Computed values

a single Ti adatom on Ru(0001) | RPBE (remark: the same calculation in r2SCAN+rVV10 missed its lab check on metal adatoms) | E_ads (vs. isolated atom, negative = bound) -5.608 eV
3C-SiC (F-43m), In on C's site | r²SCAN (remark: the spin is unsure) | number of unpaired electrons (q = +4) 1 | number of unpaired electrons (q = 0) 1 | number of unpaired electrons (q = -1) 0.0 | In site-projected magnetic moment inside the PAW augmentation sphere, defect charge +4 0.20 μ_B | In site-projected magnetic moment inside the PAW augmentation sphere, defect charge 0 0.23 μ_B
amorphous SiO2 bearing 4.1 OH groups per square nanometer, Cl atom (bonded to Hf; accepting an H bond from O; one of 4 alike) of intact adsorbed HfCl4, surface concentration Γ = 0.69 nm⁻² | PBEsol ΔSCF on r2SCAN+rVV10 geometries (remark: not checked against measurements; one small patch, and a learned potential made the glass; the surface is metastable, as it has a lower form) | Cl 2p3/2 core-level shift with respect to Hf-bound Cl in gaseous HfCl4 -1.97 eV
amorphous InGaZnO4 generated with a cooling rate of 3 K/ps, O atom (bonded to 1 In, 1 Ga and 1 Zn; 3.12 Å from the defect) at an O vacancy (charge 0; the missing O was bonded to 3 In; nearest metals In at 1.9 Å, In at 2.0 Å, In at 2.1 Å, Zn at 2.9 Å and Ga at 3.4 Å) | HSE06 on r2SCAN geometries (remark: such values missed their lab check; a learned potential made the glass) | ¹⁷O quadrupolar coupling constant C_Q 4.80 MHz
the reaction cyclo[CCCH2CHCCHCH2CH]* + O* → cyclo[CCCH2CHCCCH2CH]* + OH* on Ir(111) | r2SCAN+rVV10//rev-vdW-DF2 (remark: the same calculation in rev-vdW-DF2 missed its lab check; a much lower path may exist) | energy barrier measured from the isolated adsorbed reactants 1.66 eV
silicon-I, Ta substitutional (Ta(Si)), q = +1, Ta relaxed off-site, no electron–phonon scattering, defect density 1e20 cm⁻³ | PBEsol (partly with r2SCAN force constants) + T-matrix and Boltzmann transport (remark: the same calculation in r2SCAN missed its lab check on dopants that give free carriers; from a small supercell, whose images affect the defect strongly) | average phonon-defect relaxation rate 1/τ at 1 THz, mass mismatch only 1.4 ns⁻¹ | average phonon-defect relaxation rate 1/τ at 1.5 THz, mass mismatch only 14 ns⁻¹ | average phonon-defect relaxation rate 1/τ at 2 THz, mass mismatch only 220 ns⁻¹ | average phonon-defect relaxation rate 1/τ at 3 THz, mass mismatch only 82 ns⁻¹ | average phonon-defect relaxation rate 1/τ at 4 THz, mass mismatch only 50 ns⁻¹ | average phonon-defect relaxation rate 1/τ at 6 THz, mass mismatch only 59 ns⁻¹
Si dangling bond backed by three C near the nitrided SiO2/4H-SiC interface on the polar faces, 0.7 Å into the 4H-SiC from interface 1, the Si face, (0001), of 4H-SiC against nitrided SiO2, total charge 0, reaction: Si• + H2 → Si-H + H | RPBE (remark: one path at one site in one model; the end was held apart, and is no minimum; the same calculation in HSE06 missed its lab check) | reaction energy (negative = exothermic) 0.73 eV
GaP (gallium phosphide) (No. 186), IDB* configuration of the (11-20) inversion domain boundary, repeat distance 29 Å | TASK on r2SCAN geometries (remark: not checked against measurements; a shift away from the gap comes only from the repetition) | calculated decrease in band gap 0.019 eV | ΔE_VBM (E_VBM minus that of the perfect crystal) -0.013 eV | conduction band offset relative to the perfect crystal (positive upward) -0.031 eV
Rh on Pt's site in free-standing monolayer 1T-PtSe2 | dielectric-dependent range-separated hybrid r2SCAN | stable charge state at midgap Fermi level -1 e | highest thermodynamically stable charge state 1 e | minimum stable charge state -1 e
SiFI(ads) → SiF(ads) + I(ads) on Si-terminated IrSi(011) (axes b < a < c) | rev-vdW-DF2 (remark: this method missed its lab check; the saddle has no imaginary mode on a rigid slab) | forward barrier Ea,fwd, referenced to the adsorbed reactant 0.47 eV
acetic acid adsorbed on β-Si3N4(0001) with 6.0 F and 6.0 NH per nm², adsorbed as the whole molecule, 0.67 per square nanometre | r2SCAN+rVV10 | min. d(H···F), H-bond with the adsorbed molecule's O-H as the donor 1.91 Å | largest adsorption-induced change in C-O bond length -0.022 Å | largest adsorption-induced change in O-H bond length 0.007 Å | largest adsorption-induced change in C-H bond length 0.006 Å
IrAl (No. 221), Co substituting for Ir at the (110) antiphase boundary, fault vector 1/2[1-11], slid laterally off the ideal configuration | r²SCAN (remark: not checked against measurements; the reference site may not be converged) | E_seg at the site nearest the fault plane, negative for binding 0.383 eV | segregation energy at the lowest-energy site near the fault (negative = bound) 0.325 eV
one Rh atom adsorbed on 6% biaxially tensile-strained free-standing monolayer h-BN with a single B vacancy, relaxed adsorbed position, 71 atoms per periodic cell of the sheet | HSE06+rVV10 on r2SCAN+rVV10 geometries | highest occupied eigenvalue aligned to the electrostatic vacuum potential on the atom's side -6.25 eV | absolute LUMO level on the vacuum scale, atom side -3.06 eV
tetragonal (P42/nmc) Hf0.5Zr0.5O2 with Al on 3.12% of the cation sites and Ta on 3.12% of the cation sites, stress-free, one quasi-random Hf15Zr15AlTaO64 cell | r2SCAN+rVV10 (remark: not checked against measurements; the cell is held, and may deform if free) | direction-averaged optical permittivity 4.90
free-standing MoSi2N4 monolayer with Mg at the Si site | rev-vdW-DF2 (remark: depends on the cell's size; not checked against measurements) | formation energy when neutral (from hcp Mg and diamond-structure Si) 2.39 eV
F_i defect in amorphous In-Ga-Zn oxide, cation ratio In:Ga:Zn = 5:1:3, fluoride when the charge is -1, F bridging In, Zn and Zn at 2.17, 2.20 and 2.23 Å respectively, Fermi level at the CB minimum, chemical potential set by ½F2 | r²SCAN (remark: a learned potential made the glass; not checked against measurements; one site in one model) | energy required to form the defect in charge state -1 -2.81 eV
aqueous species Sn(OH)(H2O)5³⁺, six-coordinate octahedral, total spin 0 | ωB97M-V/SMD//B3LYP-D4 with no outer waters | tin–hydroxo Wiberg bond order (WBO) 0.76 | WBI_min(Sn–OH2) 0.40 | largest Sn–O(water) Wiberg bond index 0.41
gas-phase reaction NCCHO → HCO + CN | r2SCAN-D4//PBE0-D3(BJ) (remark: not checked against measurements) | reaction enthalpy ΔrH at T = 298 K 425.3 kJ/mol
gas-phase DEA pathway of FeBr2(CO) with FeBr2⁻ as the ionic fragment and CO as the neutral fragment | B2GP-PLYP-D3(BJ)//ωB97X-D3(BJ) (remark: not checked against measurements; spin-contaminated) | thermodynamic energy threshold E_thr at 0 K -1.59 eV
solid Sn(C8H15N2)2 (C8H15N2 has SMILES CC(C)(C)N=C1CCC[N-]1), molecular crystal, sp. gr. P21/c, Z(primitive) = 4 | PBE0-D4//rev-vdW-DF2 (remark: the same calculation in rev-vdW-DF2 missed its lab check on differences between like compounds) | E_sub (no ZPE or thermal corrections) 109.9 kJ/mol | approximate solid-to-gas enthalpy change at 298 K (static energy change − 2RT) 104.9 kJ/mol | D4 London dispersion contribution to the sublimation energy (no vibrations) 130.8 kJ/mol
tetragonal P4mm PbTiO3(001) ferroelectric capacitor with Pt(001) electrodes under short-circuit boundary conditions, 17 cation planes thick, ending in TiO2, fcc Pt strained to fit the film, abrupt single-domain model, with Hf in place of all the outermost cations at its top interface, polarized toward the top interface, planes counted from the interface that the polarization points away from | r2SCAN+rVV10 (remark: not checked against measurements) | DOS at the Fermi level in cation layer 1 0.038 per eV per cation | DOS at the Fermi level in cation layer 2 0.0031 per eV per cation | DOS at the Fermi level in cation layer 3 0.00070 per eV per cation | DOS at the Fermi level in cation layer 4 6e-05 per eV per cation | DOS at the Fermi level in cation layer 5 1.8e-05 per eV per cation | DOS at the Fermi level in cation layer 6 3.7e-06 per eV per cation
the aqueous cleavage of the Ge-Ge bond of GeHF2-GeH3 (a cluster model of germanium) by F⁻, 3 further explicit waters, etchant at 1 mol/L, associative path | ωB97M-V/C-PCM//B3LYP-D4 (remark: this method missed its lab check) | ΔG‡ of TS4 (H transfer) measured from the separated reactants at 25 °C 93.9 kJ/mol | G_rel of the product complex (25 °C, reference: infinitely separated reactants) -23.8 kJ/mol
elementary step TiCl4* + * → TiCl3* + Cl* on Al3Ti(110) with Al termination | harmonic transition-state theory on rev-vdW-DF2 (remark: this method missed its lab check on barriers) | log10(k1/s⁻¹), forward step, T = 200 °C 7.5 | log10(k1/s⁻¹), forward step, T = 300 °C 8.5 | log10(k1/s⁻¹), forward step, T = 400 °C 9.2 | log10 of the reverse rate coefficient in s⁻¹ per surface site at 300 °C, for unit coverages of the reacting species 11.0 | log10 of the reactive sticking coefficient at 300 °C 0.0
C2H5* → CH3CH* + H* on the Si-terminated tetragonal MoSi2(112) surface | rev-vdW-DF2 (remark: not checked against measurements) | ΔrE for separately adsorbed species 0.41 eV